Calculated properties

| Compound | Space group | Case | Functional | Remark | Result |
|---|---|---|---|---|---|
| La1 Si2 | I41/amd, No. 141 | off-center La on the Si site | LAK + defect scattering theory | not checked against measurements | isotropic average of the dilute-limit defect resistivity per at.% 32.6 μΩ cm per at.% |
| beta-Si3N4 | - | O_N-P_Si pair, most favourable atomic arrangement for each defect charge | HSE06 | the pair may not be bound; not checked against measurements | change in defect formation energy at -1.5% volumetric strain under hydrostatic deformation, charge state +2, Fermi level at the VBM -73 meV; change in defect formation energy at +1.5% volumetric strain under hydrostatic deformation, charge state +2, Fermi level at the VBM 67 meV; strain-induced shift in formation energy under -2% in-plane biaxial strain on (001), q = +2, E_F = E_VBM -120 meV; strain-induced shift in formation energy under +2% in-plane biaxial strain on (001), q = +2, E_F = E_VBM 70 meV; change in defect formation energy at -1% strain under uniaxial stress along [100] for charge state +2, most favorable orientation, Fermi level at the VBM -20 meV; change in defect formation energy at +1% strain under uniaxial stress along [100] for charge state +2, most favorable orientation, Fermi level at the VBM 3 meV |
| dissociation of adsorbed SiClF2 into SiF2* and Cl* on Si-terminated t-MoSi2(112) (tetragonal) | - | - | RPBE//rev-vdW-DF2 | not checked against measurements | ΔE of reaction with adsorbates at infinite separation 0.01 eV |
| clean Si(100)-p(2×2) surface with asymmetric dimers | - | C atom (bonded to H and 2 C, and to Si of the surface; one of 2 alike) of intact adsorbed MgCp2, θ = 0.85 nm⁻² | r2SCAN ΔSCF on r2SCAN+rVV10 geometries | its lab check passed, but had no case like this; partly dissociated, with a bond stretched by over 18% | C 1s BE (vs. E_vac of the adsorbate-free surface, one-point calibration to experiment) 289.90 eV |
| polar Pca2₁ HfO2 containing Cr on 18.8% of cation sites together with compensating O-site vacancies on 4.69% of O sites | - | σ = 0, Hf26Cr6O61 SQS (one configuration), monodomain, direction 1 = longest axis, direction 3 = +P defined from the fluorite structure | HSE06 | not checked against measurements | effective d33,f of a film clamped by its substrate, along c -7.71 pm/V |
| Al2 Cu1 | I4/mcm, No. 140 | vacancy-mediated Ru diffusion, Al-site substitutional–vacancy pair, vacancy also on the Al site | PBEsol on r2SCAN geometries | the same calculation in r2SCAN missed its lab check; an upper bound | diffusion activation energy at constant vacancy concentration 0.92 eV |
| Al(CH3)Cl adsorbed on Al/Rh-terminated RhAl(110) | - | - | r2SCAN+rVV10//rev-vdW-DF2 | the same calculation in rev-vdW-DF2 missed its lab check | formation energy w.r.t. Al(s) + CH4(g) + HCl(g) + H2(g) -2.26 eV |
| Ga1 In1 O4 Zn1 | P2/m, No. 10 | Au_Ga, Ga and Zn ordered in rows, charge +1, spin 1/2, about Cs symmetry, nucleus: Au with 5 O at 1.98 to 2.24 Å, part of the defect, 2.24 Å from the atom with the most spin | PBEsol on HSE06 geometries | - | spin density integrated over the atom's Voronoi cell 0.234 electrons |
| pair of neutral Ru and Cd atoms in vacuum | - | state: lowest found, ratio: interaction energy / unscreened nuclear repulsion energy | scalar-relativistic r2SCAN | not checked against measurements | screening function at an interatomic distance of 0.35 Å 0.0962; screening function at an interatomic distance of 0.4 Å 0.0753; screening function at an interatomic distance of 0.45 Å 0.0606; screening function at an interatomic distance of 0.5 Å 0.0498; screening function at an interatomic distance of 0.6 Å 0.0342; screening function at an interatomic distance of 0.7 Å 0.0230 |
| amorphous mixed oxide of indium, gallium and zinc in the atomic proportions 1:2:1 | - | O atom (neighbours Ga at 1.80 Å (which has 4 O), Ga at 1.87 Å (4 O), Ga at 1.91 Å (5 O)), quenched structure 1, no defects | r2SCAN | not checked against measurements; a learned potential made the glass | ΔE_B(O 1s, initial state) with respect to the pristine-film O average 0.66 eV |
| beta-Ga2O3 | - | C_i, total spin moment of 1 μB in the +3 charge state and 0 μB in the +2 charge state, with a metastable structure in the +3 charge state | DD-r2SCAN | one charge is never the lowest (negative U) | (+3/+2) defect level above the top of the valence band 1.62 eV; (+3/+2) defect level below the bottom of the conduction band 3.93 eV |
| Cu(111) (clean surface) | - | reaction Ru(EtCp)2 → C14H17Ru* + H* (by C-H scission; Ru(EtCp)2 = bis(ethylcyclopentadienyl)ruthenium) at a full inhibitor layer of HCOOH (bound by HCOOH → CHO2* + ½ H2; 6.7 per nm²), 1.48 nm² surface unit cell | optB88-vdW//r2SCAN+rVV10 | not checked against measurements; an unconfirmed saddle; the inhibitors move aside, over an unknown barrier | transition-state energy relative to the separated reactants 1.69 eV; E_a from the adsorbed state 2.84 eV; ΔE_TS, inhibited minus uninhibited surface, each at its best site 1.52 eV |